Ge3≡Ge• dangling bond near the HfO2/Ge(001) interface, 0.7 Å into the Ge from interface 2, the lower (001) face of Ge against HfO2, total charge 0, reaction: Ge• + HCl → Ge-Cl + H by r2SCAN+rVV10 (remark: one path at one site in one model; not checked against measurements) → ΔE of reaction, isolated reactants to isolated products 0.56 eV
Si-Si bond cleavage in Si(SiH3)3-SiH3 (a cluster model of silicon) by NH2O⁻ in aqueous solution, 3 further explicit waters, etchant at 1 mol/L, associative path by PBE0-D3(BJ)/SMD//B3LYP-D4 (remark: this method missed its lab check) → ΔG‡ at 25 °C (maximum rise in G from the reactants or any prior minimum) 99.2 kJ mol⁻¹, common logarithm of the transition-state theory (TST) rate per bond per second in 1 molar etchant at 25 °C -4.6
interstitial oxygen near the interface between HfO2 and Si(001), 0.7 Å into the Si from interface 1, the upper (001) face of Si against HfO2, bonded to 2 Si at charge 0, bonded to 1 Hf + 2 Si at charge -2 by TASK (remark: one site in one model; not converged with the cell's size; the same calculation in HSE06 missed its lab check) → effective correlation energy U for defect charge q = -1 -2.09 eV
reaction Al(dmap)Cl* → Al(dmap)* + Cl* on Al/Cu-terminated θ-CuAl2(101), dmap: 1-dimethylamino-2-propoxide by r2SCAN+rVV10//rev-vdW-DF2 (remark: this method puts whole depositions too far uphill) → ΔE of reaction with adsorbates at infinite separation 0.19 eV
Si2H6* → SiH3SiH2* + H* on Si-terminated CoSi2(111) with 2.7 Cp nm⁻² preadsorbed, 1.49 nm² cell by harmonic transition-state theory on optB88-vdW//rev-vdW-DF2 (remark: the same calculation in rev-vdW-DF2 missed its lab check on clean surfaces' barriers; the layer rearranges into a higher form than its reference, and a lower one may exist; the barrier may be far too high, as the path may not begin at the reactant's lowest pose; the search may have missed a lower arrangement of the layer; DFT didn't follow the whole path) → log10 of the site-normalized backward rate constant in s⁻¹ at unit coverages, 300 °C 3.7
gaseous Ge(OH)(acac), name: (acetylacetonato)(hydroxo)germanium by binary-encounter-Bethe (BEB) theory on G0W0 levels//ωB97X-D3(BJ) (remark: not checked against measurements) → peak position of the electron-impact ionization cross section 78 eV
gaseous SiH(OSiH3), name: hydrido(siloxo)silicon by binary-encounter-Bethe (BEB) theory on G0W0 levels//ωB97X-D3(BJ) (remark: this method missed its lab check) → total electron ionization (EI) cross-section maximum 9.67 Å²
dissociation equilibrium [Ce(C4H4O6)(H2O)6]²⁺ ⇄ H⁺ + [Ce(C4H4O6)(OH)(H2O)4]⁺ + H2O in aqueous medium, ligand, in any protonation state: L-tartrate by ωB97M-V/SMD//B3LYP-D4 with no outer waters and a literature proton hydration energy (remark: this method missed its lab check; the method's mean absolute error on like measurements is 4.1 log units) → −log₁₀ K_a (T = 25 °C) -3.7, ΔG° of reaction at 25 °C -21.3 kJ mol⁻¹
InGaZnO4 (R3m) with Ta on 11.1% of the Zn sites (1.4×10²¹ cm⁻³), crystal with Ga and Zn in separate layers, periodic array of neutral dopants, at the undoped r2SCAN lattice, site symmetry m, no spin-orbit coupling by DFT (r2SCAN) (remark: not checked against measurements; another form is close in energy, and other methods may prefer it) → mean position of the minority-spin Ta d resonance in the conduction band with respect to the valence band top 5.00 eV, onset of the minority-spin Ta d-derived conduction-band states above the VBM 4.71 eV, maximum energy of the minority-spin Ta d level within the conduction band above the VBM 5.32 eV, occupation of the minority-spin Ta d state in the CB 0.0 %, fraction of the minority-spin Ta d conduction-band state localized on Ta 49 %
monoclinic ZrO2 in P21/c, C–Si complex (C_O–Si_Zr), charge +3, spin 1/2, on the O site with 3 Zr at a mean 2.09 Å, about C1 symmetry, nucleus: Zr with 6 O at 2.02 to 2.26 Å and 1 C at 2.73 Å, 2.73 Å from the atom with the most spin by r2SCAN on HSE06 geometries (remark: the isotropic part lacks core polarization; in a test radical the isotropic part was over 25% off the all-electron value) → ⁹¹Zr anisotropic hyperfine coupling constant b (A∥ = a + 2b) -5.33 MHz
V_O near the orthorhombic HfO2(100)/amorphous SiO2 interface, 5.0 Å into the amorphous SiO2 from interface 1, total charge +1, reaction: Si-H-Si → Si-Si + H on a nearby anion by r2SCAN + transition-state theory with a kT/h prefactor (remark: one path at one site in one model; may include a change elsewhere in the stack; the end differs between HSE06 and r2SCAN; not checked against measurements) → log10 k_r (s⁻¹, ZPE-corrected, T = 125 °C) 11.0, log10 k_r (s⁻¹, ZPE-corrected, T = 400 °C) 12.0
bare Ru(0001), C atom (bonded to 3 H and C) of intact adsorbed HNEtMe, coverage 0.99 per nm² by r2SCAN on r2SCAN+rVV10 geometries → ground-state partial charge on C from Bader analysis 0.02 e, final-state Bader charge of C, including the core-hole charge -1.12 e, Bader electrons gained by the adsorbate upon core-hole creation (overestimates the charge transfer) 0.38